r2SCAN+SOC run on LaPt6Ge3Si in P-6m2, hexagonal, neutral germanium vacancy defect, supercell size: 33 atoms, reference: pure elements (remark: doubtful: it includes the strain energy of another functional's geometry) finished: formation energy = 1.13 eV
LDA run on Ta2W2SSe7 in P3m1, neutral Ta vacancy (site 1 of 2), 48-atom cell, from the pure elements (remark: doubtful: it includes the strain energy of another functional's geometry) finished: formation energy = 3.90 eV
HSE run on Sc4Ga2O, (100) film, about 8 Å thick (on the ordered crystal's own axes), with Y for the outermost Sc finished: calculated band gap = 0.00 eV
HSE run on TaOI2, neutral tantalum vacancy defect in a sheet, 32-site supercell finished: calculated widest gap near the Fermi level = 0.553 eV, calculated gap between filled and empty levels = 0.485 eV, net spin moment of the cell = 1 μB, largest spin moment on one atom = 0.234 μB
LDA run on HfCoSi in P4/nmm, tetragonal, (100) surface plane, t_film = 9.2 Å finished: calculated band gap = 0.00 eV
GGA-PBEsol run on V4Cr3Ga in P4/mmm, tetragonal, neutral chromium on the gallium site, supercell size: 32 atoms, reference: pure elements finished: formation energy = 0.21 eV
GGA-PBEsol run on Ag7Cu3 in P4/mmm, tetragonal, (101) surface plane, t_film = 8.4 Å finished: work function = 4.41 eV
r²SCAN run on SrCa5Pt3Li3 in Cm, monoclinic finished: volume = 28.5 Å³/atom